- Zr<sub>2</sub>GeTe (P6<sub>3</sub>/mmc): r2SCAN volume per atom 22.7 Å³ per atom
- CdAg<sub>2</sub>SiTe<sub>3</sub>Se (P1): r2SCAN+rVV10 volume per atom 29.5 Å³ per atom